DFT results

BiLiSr(100) surface [Pnma, #62], half a layer of Sr termination above Li, Bi, Bi, Li, 2 Sr and Li | r2SCAN+rVV10 | depth of empty surface states below the conduction band minimum: 0.60 eV | mean in-plane tensile surface stress: 0.1 N/m
La2MoO6 [I4_1/acd, #142], lanthanum vacancy defect (Vac_La) | r2SCAN with HSE06 band edges | number of unpaired electrons (q = +3): 2 | number of unpaired electrons (q = +2): 1 | number of unpaired electrons (q = +1): 0.00 | number of unpaired electrons (q = 0): 1 | number of unpaired electrons (q = -1): 0.00 | number of unpaired electrons (q = -3): 0.00
monoclinic HfO2 [P2_1/c, #14], hydrogen-calcium pair (H_i–Ca_Hf) | HSE (remark: the host may rearrange around Ca_Hf–H_i(+2); the host may rearrange around Ca_Hf–H_i(+1)) | transition level ε(+/2+) measured from the VBM: 0.24 eV | transition level ε(+/2+) measured down from the CBM: 5.44 eV
Ga4MgO7 [C2/c, #15], magnesium-on-gallium antisite defect (Mg_Ga), 8f site at (0.12, 0.44, 0.71), most favorable growth conditions for the defect | r2SCAN with HSE06 band edges | formation energy at the VBM for charge state +1: 1.83 eV | formation energy at the VBM for charge state 0: 1.88 eV | formation energy at the VBM for charge state -1: 3.58 eV